Simulation summary

AuPd2Y2 (P4/mbm, #127), (100) facet, 14.8 Å thick film; r²SCAN; density of states within about 0.2 eV of the Fermi level: 0.589 states/eV per atom
Ni8PtCo2 (C2/m, #12), (100) facet, 6.1 Å thick film; r²SCAN; density of states within about 0.2 eV of the Fermi level: 1.055 states/eV per atom; spin polarisation near the Fermi level: -68.92 %; largest spin moment on one atom: 2.205 μB
HfAuN, (010) film, about 10 Å thick (on the ordered crystal's own axes), with Ag for the outermost Au; optB88-vdW (remark: doubtful); density of states within about 0.2 eV of the Fermi level: 0.352 states/eV per atom
Pu (Fddd, #70), (100) facet, 9.6 Å thick film; PBEsol+SOC; density of states within about 0.2 eV of the Fermi level: 2.703 states/eV per atom
RhScLaSi2 (I-4m2, #119); vdW-DF; density of states within about 0.2 eV of the Fermi level: 0.509 states/eV per atom
AuRa2O3, (001) film, film thickness ~13 Å, plane indexed on the ordered lattice, Sr replacing the outermost Ra atoms; GGA-PBEsol; density of states within about 0.2 eV of the Fermi level: 0.069 states/eV per atom
Pt2BaAs (I-42d, #122); GGA-PBEsol; density of states within about 0.2 eV of the Fermi level: 0.326 states/eV per atom
Pd2ZrHf3 (P4mm, #99), (110) facet, 9.3 Å thick film; SCAN+rVV10; density of states within about 0.2 eV of the Fermi level: 0.703 states/eV per atom
AlPtSc (Pnma, #62), (001) facet, 3.8 Å thick film; optPBE-vdW; density of states within about 0.2 eV of the Fermi level: 0.793 states/eV per atom
ZnLa2Mg (P4/mmm, #123), (110) facet, 10.7 Å thick film; r²SCAN; density of states within about 0.2 eV of the Fermi level: 0.862 states/eV per atom
AgAl (Pmmn), (001) surface, 14.2 Å film; TM (remark: doubtful); density of states within about 0.2 eV of the Fermi level: 0.383 states/eV per atom
marcasite-type Bi2Pt, (110) facet, 8.6 Å thick film; LDA (remark: doubtful); density of states within about 0.2 eV of the Fermi level: 0.511 states/eV per atom
La6GeSe5 (C2/m), (010) surface, 19.3 Å film; GGA-PBEsol; density of states within about 0.2 eV of the Fermi level: 0.503 states/eV per atom
Zn6AgZr2 (P6/mmm, #191); r²SCAN; density of states within about 0.2 eV of the Fermi level: 0.544 states/eV per atom
Ni5Ru (Pmmn, #59), (010) facet, 11.2 Å thick film; r²SCAN+rVV10; density of states within about 0.2 eV of the Fermi level: 0.954 states/eV per atom; spin polarisation near the Fermi level: -49.80 %; largest spin moment on one atom: 1.501 μB
HfZrS2Te2 (C2/m), sheet, 2 layers; r²SCAN+D3(BJ); density of states within about 0.2 eV of the Fermi level: 0.108 states/eV per atom
Al3Pd2RhHf3 (P-62m, #189), (10-10) facet, 18.6 Å thick film; r²SCAN+D3(BJ)-ATM; density of states within about 0.2 eV of the Fermi level: 0.582 states/eV per atom
AgPd4Ca5 (P4/mmm, #123); SG4; density of states within about 0.2 eV of the Fermi level: 0.348 states/eV per atom
AlAgCo2 (P3m1, #156), (11-20) facet, 6.7 Å thick film; HSE; density of states within about 0.2 eV of the Fermi level: 0.225 states/eV per atom; spin polarisation near the Fermi level: 2.39 %; largest spin moment on one atom: 2.172 μB
CuIr2Sc3 (P4/mmm, #123), (110) facet, 6.7 Å thick film; BEEF-vdW; density of states within about 0.2 eV of the Fermi level: 0.648 states/eV per atom
TiAsS4 (P2/m, #10); TASK; density of states within about 0.2 eV of the Fermi level: 0.303 states/eV per atom
SnIn2 (C2/m, #12), (100) facet, 10.0 Å thick film; LDA (remark: doubtful); density of states within about 0.2 eV of the Fermi level: 0.460 states/eV per atom
InHf4C2Sb, (11-20) film, around 8 Å in thickness, indices relative to the ordered structure's axes; GGA-PBEsol; density of states within about 0.2 eV of the Fermi level: 0.538 states/eV per atom
Ta3Te2 (I4/mmm, #139), sheet, thickness of 2 layers; rMS-RPBEl; density of states within about 0.2 eV of the Fermi level: 0.469 states/eV per atom